[DFT (r2SCAN)] Hf3Pt2CuInSn2 in Imm2, No. 44: net spin moment = 0.00 μB/atom
[DFT (r2SCAN)] omega-phase Ti (remark: the magnetic order is undecided): net spin moment = 0.07 μB/atom